compound & case & method & remark & result \\
\hline
β-Si3N4(0001) surface with OH and NH densities of 6.0 and 6.0 nm⁻², respectively & MoO2Cl2 adsorbed on a full inhibitor layer of bis(dimethylamino)dimethylsilane (bound by SiMe2(NMe2)2 + H* → SiC4H12N* + C2H7N; 2.0 per nm²), surface cell area 1.50 nm², p = 10 Pa & transition-state theory on optB88-vdW//r2SCAN+rVV10 & not checked against measurements; the slab has a lower form; with estimated vibrations & base-10 logarithm of the equilibrium fractional coverage of the intact adsorbate at 400 °C, without reactions -9.5 \\
clean Ru(0001) surface & (benzene)(1,3-cyclohexadiene)ruthenium adsorbed on a full inhibitor layer of aniline (bound by aniline → C6H6N* + ½ H2; 1.9 per nm²), less one molecule per cell,, surface cell area 1.57 nm², p = 10 Pa & transition-state theory on rev-vdW-DF2//r2SCAN+rVV10 & not checked against measurements; with estimated vibrations & base-10 logarithm of the equilibrium fractional coverage of the intact adsorbate at 250 °C, without reactions 0.0 \\
clean W(110) surface & tetrakis(ethylmethylamido)hafnium adsorbed on a full inhibitor layer of 3-hexyne (bound by hexyne → C6H9* + ½ H2; 3.4 per nm²), surface cell area 1.48 nm², p = 10 Pa & transition-state theory on rev-vdW-DF2//r2SCAN+rVV10 & not checked against measurements; with estimated vibrations & base-10 logarithm of the equilibrium fractional coverage of the intact adsorbate at 250 °C, without reactions -10.5 \\
amorphous HfO2 film surface with an areal OH density of 6.7/nm² & tetrakis(ethylmethylamido)hafnium adsorbed on a full inhibitor layer of (dimethylamino)trimethylsilane (bound by SiMe3(NMe2) + H* → SiC3H9* + C2H7N; 2.5 per nm²), surface cell area 1.19 nm², p = 10 Pa & transition-state theory on ωB97M-V//r2SCAN+rVV10 & not checked against measurements; one patch of a glass that a learned potential made; with estimated vibrations & base-10 logarithm of the equilibrium fractional coverage of the intact adsorbate at 250 °C, without reactions -6.6 \\
clean Mo(110) surface & butyl(dimethylamino)dimethylsilane adsorbed, surface cell area 1.12 nm², p = 10 Pa & transition-state theory on r2SCAN+rVV10 & crowded by its periodic images & base-10 logarithm of the equilibrium fractional coverage of the intact adsorbate at 250 °C, without reactions -0.3 \\
amorphous Al2O3 film surface with an areal OH density of 7.2/nm² & Mo(CO)6 adsorbed on a full inhibitor layer of butylamine (bound by BuNH2 + OH* → C4H10N* + H2O; 3.6 per nm²), less one molecule per cell,, surface cell area 1.11 nm², p = 10 Pa & transition-state theory on rev-vdW-DF2//r2SCAN+rVV10 & not checked against measurements; one patch of a glass that a learned potential made; the slab has a lower form; with estimated vibrations & base-10 logarithm of the equilibrium fractional coverage of the intact adsorbate at 250 °C, without reactions -8.2 \\
clean Co(0001) surface & tetrakis(dimethylamido)hafnium adsorbed on a full inhibitor layer of ethanol (bound by EtOH → C2H5O* + ½ H2; 5.4 per nm²), less one molecule per cell,, surface cell area 1.47 nm², p = 10 Pa & transition-state theory on rev-vdW-DF2//r2SCAN+rVV10 & not checked against measurements; the reference layer relaxed to a lower form; with estimated vibrations & base-10 logarithm of the equilibrium fractional coverage of the intact adsorbate at 250 °C, without reactions -10.8 \\
pristine TiN(100) & pivalic acid adsorbed, surface cell area 1.16 nm², p = 10 Pa & transition-state theory on optB88-vdW//r2SCAN+rVV10 & not checked against measurements & base-10 logarithm of the equilibrium fractional coverage of the intact adsorbate at 250 °C, without reactions -1.7 \\